First-principles data

| Crystal | Symmetry | Method | Largest atomic magnetic moment [μB] | Saturation magnetic polarisation J_s [T] | Magnitude of the spin polarisation P at the Fermi energy [%] | min(E_non-FM) − E_FM [meV per magnetic atom] |
|---|---|---|---|---|---|---|
| NiPt₂V | I4/mmm | DFT (r2SCAN) | 1.26 | 0.00 | 0.00 | -15 |